[r2SCAN+rVV10] amorphous Si61Al15Mg13B11 oxynitride with 46% N (remark: a learned potential made the glass): mass density = 2.719 g/cm3, Young modulus = 148 GPa, avg. CN of cations = 4.02, avg. bond length = 1.750 Å, formation energy per atom = -2.03 eV/atom
[r2SCAN with HSE06's shift] amorphous Si₉₁N₉ (ρ = 2.375 g/cm³) (remark: a learned potential made the glass; this method failed a lab check: refractive index): n at 633 nm = 4.171
[r2SCAN+rVV10] amorphous ZrO₂-HfO₂ (molar ratio 67:33) (remark: a learned potential made the glass): mass density = 6.859 g/cm3, Young modulus = 140 GPa, avg. CN of cations = 6.53, avg. bond length = 2.124 Å, formation energy per atom = -3.68 eV/atom
[r2SCAN+rVV10] amorphous (Nb₂O₅)₀.₆(TiO₂)₀.₄ (remark: a learned potential made the glass): mass density = 4.186 g/cm3, Young modulus = 77.4 GPa, avg. CN of cations = 5.56, avg. bond length = 1.946 Å, formation energy per atom = -2.94 eV/atom
[r2SCAN with HSE06's shift] amorphous (ZnO)₀.₇₀₅(SnO₂)₀.₂₅₉(Ga₂O₃)₀.₀₃₆ (remark: a learned potential made the glass): n at 633 nm = 2.066
[r2SCAN+rVV10] amorphous Hf89Si11 oxide (remark: a learned potential made the glass): mass density = 8.794 g/cm3, Young modulus = 147 GPa, avg. CN of cations = 6.18, avg. bond length = 2.074 Å, formation energy per atom = -3.64 eV/atom
[r2SCAN with HSE06's shift] amorphous Si80Li20 oxide (remark: a learned potential made the glass): calculated band gap energy by the Tauc method = 7.29 eV, n at 633 nm = 1.500
[r2SCAN+rVV10] amorphous Si38N36H26 at 2.553 g/cm³ (remark: a learned potential made the glass): Young modulus = 154 GPa, avg. bond length = 1.784 Å, formation energy per atom = -0.652 eV/atom, calculated pressure = 2.7 GPa